Calculated properties

PbFCl-type CaBrF (P4/nmm, #129) by HSE06 hybrid DFT => calculated smallest direct gap 6.40 eV, ρ 3.48 g cm⁻³, decomposition energy (negative if stable) -3 meV atom⁻¹
AlTaO4 (Pnc2, #30) by GGA-PBE => calculated smallest direct gap 3.82 eV
KAgS (Pnma) by HSE06 hybrid DFT => calculated smallest direct gap 3.24 eV
chalcopyrite TlAgSe2 by HSE06 hybrid DFT => calculated smallest direct gap 0.06 eV, ρ 6.65 g cm⁻³, decomposition energy (negative if stable) -36 meV atom⁻¹
Ta2ON2 (Pnma) by r2SCAN meta-GGA => calculated smallest direct gap 0.68 eV
SrSiO2Se (Cm, #8) by HSE06 hybrid DFT => calculated smallest direct gap 4.40 eV
SrMn2Sb2 (I41md, #109) by HSE06 hybrid DFT => calculated smallest direct gap 1.12 eV, ρ 5.02 g cm⁻³
GaIr3Se5 (Pmn21) by HSE06 hybrid DFT => calculated smallest direct gap 0.82 eV
Na4SnSe4 (P-421c, #114) by HSE06 hybrid DFT => calculated smallest direct gap 2.46 eV
Hg2Au7I11 (C2, #5) by GGA-PBE => calculated smallest direct gap 2.19 eV
CuF4 (Fdd2, #43) by r2SCAN+rVV10 => calculated smallest direct gap 0.52 eV
LiCuS (Ibam) by HSEsol => calculated smallest direct gap 2.93 eV, ρ 3.76 g cm⁻³, decomposition energy (negative if stable) 29 meV atom⁻¹
PtSnTe (Pca21, #29) by HSE06 hybrid DFT => calculated smallest direct gap 0.38 eV
ordered K0.5Na0.5S (P63/mmc, #194) by HSE06 hybrid DFT => calculated smallest direct gap 2.29 eV
Cs2NiSnCl6 (P-6m2, #187) by r2SCAN+rVV10 => calculated smallest direct gap 1.72 eV
RuAt2 (Fd-3m, #227) by HSE06 hybrid DFT => calculated smallest direct gap 1.85 eV
K2SnBr6 (P21/c) by HSE06 hybrid DFT => calculated smallest direct gap 2.82 eV
BaTiO3 (C2221, #20) by HSE06 hybrid DFT => calculated smallest direct gap 3.58 eV; vs measured: BaTiO3 (tetragonal, P4mm): smallest direct gap 3.13 eV (single crystal, 298 K, from k^2 extrapolation, optical absorption edge)
WReF8 (P4/mmm) by HSE06 hybrid DFT => calculated smallest direct gap 1.24 eV, ρ 6.49 g cm⁻³
CuAlGeSe4 (I-4) by HSE06 hybrid DFT => calculated smallest direct gap 2.32 eV, ρ 4.72 g cm⁻³, decomposition energy (negative if stable) 9 meV atom⁻¹; vs measured: CuAlGeSe4 (tetragonal): density 4.76 g/cm³ (X-ray density)
palmierite-type Ba3Nb2O8 (R-3m, #166) by r2SCANh => calculated smallest direct gap 6.20 eV, ρ 5.34 g cm⁻³, decomposition energy (negative if stable) 26 meV atom⁻¹
KNa2BN2 (I4/mmm, #139) by HSE06 hybrid DFT => calculated smallest direct gap 3.49 eV
Tl2Pt3Se4 (Fmmm, #69) by HSE06 hybrid DFT => calculated smallest direct gap 1.21 eV, calculated energy gap including spin-orbit interaction 0.70 eV
FeO (I-4m2) by r2SCAN+U => calculated smallest direct gap 0.55 eV